Calculated properties

We ran scalar-relativistic Hartree-Fock on an isolated neutral K–Au atom pair (lowest electronic state found, classical scattering by the repulsive part of the potential, by centre-of-mass energy) (remark: not checked against measurements) and found that its diffusion cross-section Q⁽¹⁾ at E = 100 eV is 4.50 Å², its diffusion cross-section Q⁽¹⁾ at E = 300 eV is 2.77 Å², its diffusion cross-section Q⁽¹⁾ at E = 1000 eV is 1.53 Å² and its diffusion cross-section Q⁽¹⁾ at E = 3000 eV is 0.795 Å².

We ran scalar-relativistic r2SCAN on an isolated neutral Tc–Pt atom pair (lowest electronic state found, classical scattering by the repulsive part of the potential, by centre-of-mass energy) (remark: not checked against measurements) and found that its diffusion cross-section Q⁽¹⁾ at E = 100 eV is 4.94 Å², its diffusion cross-section Q⁽¹⁾ at E = 300 eV is 3.35 Å², its diffusion cross-section Q⁽¹⁾ at E = 1000 eV is 2.01 Å² and its diffusion cross-section Q⁽¹⁾ at E = 3000 eV is 1.13 Å².

We ran scalar-relativistic r2SCAN on an isolated neutral Al–Co atom pair (lowest electronic state found, classical scattering by the repulsive part of the potential, by centre-of-mass energy) (remark: not checked against measurements) and found that its diffusion cross-section Q⁽¹⁾ at E = 100 eV is 2.81 Å², its diffusion cross-section Q⁽¹⁾ at E = 300 eV is 1.69 Å², its diffusion cross-section Q⁽¹⁾ at E = 1000 eV is 0.811 Å² and its diffusion cross-section Q⁽¹⁾ at E = 3000 eV is 0.371 Å².

We ran scalar-relativistic Hartree-Fock on an isolated pair of neutral F and La atoms (lowest electronic state found, classical scattering by the repulsive part of the potential, by centre-of-mass energy) (remark: not checked against measurements) and found that its diffusion cross-section Q⁽¹⁾ at E = 100 eV is 3.18 Å², its diffusion cross-section Q⁽¹⁾ at E = 300 eV is 2.01 Å² and its diffusion cross-section Q⁽¹⁾ at E = 1000 eV is 1.01 Å².

We ran scalar-relativistic CCSD(T) on an isolated pair of neutral Ca and Rh atoms (lowest electronic state found, classical scattering by the repulsive part of the potential, by centre-of-mass energy) (remark: not checked against measurements; less sure, as one determinant describes the pair poorly) and found that its diffusion cross-section Q⁽¹⁾ at E = 100 eV is 3.77 Å², its diffusion cross-section Q⁽¹⁾ at E = 300 eV is 2.40 Å², its diffusion cross-section Q⁽¹⁾ at E = 1000 eV is 1.33 Å² and its diffusion cross-section Q⁽¹⁾ at E = 3000 eV is 0.665 Å².

We ran scalar-relativistic PBE0 on an isolated neutral Ar–Bi atom pair (lowest electronic state found, classical scattering by the repulsive part of the potential, by centre-of-mass energy) (remark: not checked against measurements) and found that its diffusion cross-section Q⁽¹⁾ at E = 100 eV is 5.07 Å², its diffusion cross-section Q⁽¹⁾ at E = 300 eV is 3.03 Å², its diffusion cross-section Q⁽¹⁾ at E = 1000 eV is 1.59 Å² and its diffusion cross-section Q⁽¹⁾ at E = 3000 eV is 0.810 Å².

We ran scalar-relativistic MP2 on an isolated neutral Zn–Hf atom pair (lowest electronic state found, classical scattering by the repulsive part of the potential, by centre-of-mass energy) (remark: not checked against measurements; less sure, as one determinant describes the pair poorly) and found that its diffusion cross-section Q⁽¹⁾ at E = 100 eV is 4.29 Å².

When an isolated neutral Ge–Pt atom pair (lowest electronic state found, classical scattering by the repulsive part of the potential, by centre-of-mass energy) is calculated with scalar-relativistic r2SCAN (remark: not checked against measurements), the diffusion cross-section Q⁽¹⁾ at E = 100 eV is 4.63 Å², the diffusion cross-section Q⁽¹⁾ at E = 300 eV is 3.06 Å², the diffusion cross-section Q⁽¹⁾ at E = 1000 eV is 1.73 Å² and the diffusion cross-section Q⁽¹⁾ at E = 3000 eV is 0.969 Å².

We ran scalar-relativistic Hartree-Fock on an isolated neutral C–N atom pair (lowest electronic state found, classical scattering by the repulsive part of the potential, by centre-of-mass energy) (remark: not checked against measurements) and found that its diffusion cross-section Q⁽¹⁾ at E = 100 eV is 1.16 Å², its diffusion cross-section Q⁽¹⁾ at E = 300 eV is 0.587 Å², its diffusion cross-section Q⁽¹⁾ at E = 1000 eV is 0.205 Å² and its diffusion cross-section Q⁽¹⁾ at E = 3000 eV is 0.0666 Å².

When an isolated neutral Mg–Bi atom pair (lowest electronic state found, classical scattering by the repulsive part of the potential, by centre-of-mass energy) is calculated with scalar-relativistic Hartree-Fock (remark: not checked against measurements), the diffusion cross-section Q⁽¹⁾ at E = 100 eV is 4.22 Å², the diffusion cross-section Q⁽¹⁾ at E = 300 eV is 2.55 Å², the diffusion cross-section Q⁽¹⁾ at E = 1000 eV is 1.31 Å² and the diffusion cross-section Q⁽¹⁾ at E = 3000 eV is 0.646 Å².

We ran scalar-relativistic ωB97M-V on an isolated neutral Br–Os atom pair (lowest electronic state found, classical scattering by the repulsive part of the potential, by centre-of-mass energy) (remark: not checked against measurements) and found that its diffusion cross-section Q⁽¹⁾ at E = 100 eV is 4.86 Å², its diffusion cross-section Q⁽¹⁾ at E = 300 eV is 3.18 Å², its diffusion cross-section Q⁽¹⁾ at E = 1000 eV is 1.80 Å² and its diffusion cross-section Q⁽¹⁾ at E = 3000 eV is 0.998 Å².

We ran scalar-relativistic LDA on an isolated neutral Mn–Pb atom pair (lowest electronic state found, classical scattering by the repulsive part of the potential, by centre-of-mass energy) (remark: not checked against measurements) and found that its diffusion cross-section Q⁽¹⁾ at E = 100 eV is 4.80 Å², its diffusion cross-section Q⁽¹⁾ at E = 300 eV is 3.00 Å², its diffusion cross-section Q⁽¹⁾ at E = 1000 eV is 1.65 Å² and its diffusion cross-section Q⁽¹⁾ at E = 3000 eV is 0.904 Å².